r2SCAN+rVV10 gives Fr2NiP2 [Cmcm, orthorhombic] a calculated bandgap of 0.67 eV. r2SCAN predicts that Ni3Mn3S8 [R-3m, rhombohedral] has a single-crystal elastic constant C11 of 126 GPa, a single-crystal elastic constant C12 of 43.4 GPa, a single-crystal elastic constant C13 of 44.3 GPa, a single-crystal elastic constant C33 of 150 GPa, a single-crystal elastic constant C44 of 36.2 GPa and a single-crystal elastic constant C14 of 7.0 GPa. Experimentally, MnO (Fm-3m) has an ordered moment of 5 μB (for Mn, neutron diffraction). HSE06 predicts that rock salt MnO [Fm-3m, cubic] has a largest magnitude of the magnetisation integrated over one Mn-centred atomic sphere of 4.26 Bohr magnetons. r2SCAN predicts that Y3Rh2Al9 [Immm] has a Re(ε) at 633 nm of -1.4 and an imaginary part of the dielectric function at 633 nm of 26. r2SCAN+rVV10 gives C10H4ClMnO4S [P-1, triclinic] a mean atoms-in-molecules (AIM) basin volume for Mn of 8.3 Å3, a mean atoms-in-molecules (AIM) basin volume for H of 6.1 Å3, a mean atoms-in-molecules (AIM) basin volume for C of 10.1 Å3, a mean atoms-in-molecules (AIM) basin volume for O of 19.5 Å3, a mean atoms-in-molecules (AIM) basin volume for S of 23.2 Å3 and a mean atoms-in-molecules (AIM) basin volume for Cl of 31.4 Å3. r2SCAN predicts that MgGa5Al [P4/mmm] has a ρλ along the worst axis of 9.19 ×10⁻¹⁶ Ω m². r2SCAN+rVV10 gives AgMg2AlTe4 [I-42m, tetragonal] a Te 5p-band center vs. VBM (occupied states) of -2.04 eV. HSE06 predicts that Mg2VNi3Sb3 [Cc] has a calculated bandgap of 0.58 eV. r2SCAN predicts that MgHfIrGa [F-43m, cubic] has a Hf 5d electron count per atom (filled states) of 3.4, a centroid of the occupied Hf 5d PDOS (E_F = 0) of -2.70 eV, an Ir 5d electron count per atom (filled states) of 8.1, a centroid of the occupied Ir 5d PDOS (E_F = 0) of -2.88 eV, a Ga 4s electron count per atom (filled states) of 1.3 and a centroid of the occupied Ga 4s PDOS (E_F = 0) of -7.16 eV. r2SCAN gives BaZn2GaGe [I4mm, tetragonal] a nearest-neighbour bond length d(Zn–Ga) of 2.61 Å, a nearest-neighbour bond length d(Ga–Ge) of 2.64 Å and a nearest-neighbour bond length d(Ba–Ge) of 3.42 Å. r2SCAN gives ScSn [Cmcm] (remark: metallic, and in good metals electrons carry most of the heat) a κ_e (Wiedemann–Franz, 300 K) of 28 W/m·K, a B/G ratio of 2.30, a longitudinal sound velocity v_L of 4.57 km/s, a transverse sound velocity of 2.40 km/s, a mean sound velocity v_m of 2.68 km/s, a Debye temperature θ_D of 278 K and a κ_ph,min of 0.63 W/m·K. r2SCAN gives H-LaBO3 [P21/m] a single-crystal elastic constant C44 of 26.5 GPa, a single-crystal elastic constant C55 of 39.2 GPa, a single-crystal elastic constant C66 of 65.9 GPa, a single-crystal elastic constant C15 of 24.8 GPa, a single-crystal elastic constant C25 of 11.1 GPa and a single-crystal elastic constant C35 of 33.3 GPa. r2SCAN+rVV10 predicts that GdThAs2 [R-3m, rhombohedral] has a Gd 5d electron count per atom (filled states) of 2.1, a Gd 4f electron count per atom (filled states) of 7.1, a centroid of the occupied Gd 4f PDOS (E_F = 0) of -5.70 eV, a Th 6d electron count per atom (filled states) of 2.6, a Th 5f electron count per atom (filled states) of 0.5 and a centroid of the occupied Th 5f PDOS (E_F = 0) of -2.16 eV. r2SCAN gives Sc2ZnIn [P4/mmm] an In 5p electron count per atom (filled states) of 2.6 and a centroid of the occupied In 5p PDOS (E_F = 0) of -2.56 eV. r2SCAN+rVV10 predicts that Ga4Se3S [P63mc] has an electron effective mass in the ab plane of 0.39 m0 and an effective electron mass in the c direction of 0.51 m0. r2SCAN gives CuInSeS [R3m, rhombohedral] a magnitude of C_Q(In) of 190 MHz, a highest nuclear quadrupole resonance frequency of indium of 31.6 MHz, a V_zz(Se) of 24.5 ×10²¹ V/m², an EFG asymmetry parameter η at the Se site of 0.00, a V_zz(S) of -4.22 ×10²¹ V/m² and an EFG asymmetry parameter η at the S site of 0.00. r2SCAN gives FrAsP2O8 [P-3, trigonal] a mean atoms-in-molecules (AIM) basin volume for Fr of 41.8 Å3, a mean atoms-in-molecules (AIM) basin volume for As of 5.5 Å3, a mean atoms-in-molecules (AIM) basin volume for P of 2.9 Å3 and a mean atoms-in-molecules (AIM) basin volume for O of 15.1 Å3. r2SCAN gives BaIr2Si2 [Fddd] a V_zz(Ba) of 11.5 ×10²¹ V/m², an EFG asymmetry parameter η at the Ba site of 0.56, a magnitude of C_Q(Ba) of 65.7 MHz, a highest nuclear quadrupole resonance frequency of barium of 34.6 MHz, a V_zz(Si) of 5.05 ×10²¹ V/m² and an EFG asymmetry parameter η at the Si site of 0.60. r2SCAN predicts that MnPd8Te2 [C2/m, monoclinic] has a D(E_F) with spin-orbit interaction of 0.39 per eV per atom. r2SCAN gives La7Co2In2 [Cmmm] a V_zz(Co) of -6.80 ×10²¹ V/m², an EFG asymmetry parameter η at the Co site of 0.82, a magnitude of C_Q(Co) of 69.1 MHz, a highest nuclear quadrupole resonance frequency of cobalt of 13.8 MHz, a V_zz(In) of 6.09 ×10²¹ V/m² and an EFG asymmetry parameter η at the In site of 0.28. r2SCAN predicts that AgSbF6 [Fm-3m, cubic] has a valence-band separation E_v1 − E_v2 of 0.00 eV. r2SCAN+U+rVV10 predicts that PbVI4 [C2/m, monoclinic] has a calculated bandgap of 2.28 eV. r2SCAN gives Sr2Cu3AuAs4 [P-4m2] an imaginary part of the interband dielectric function at 3 eV of 12 and an imaginary part of the interband dielectric function at 5 eV of 8.0. r2SCAN gives BaNiRhGe2 [I-4m2] a magnetic moment per atom of 0.03 μB/atom.